According to r2SCAN, CeOs4B4(110) [P42/n, tetragonal] (B-terminated, with Os beneath) has a work function of 5.19 eV.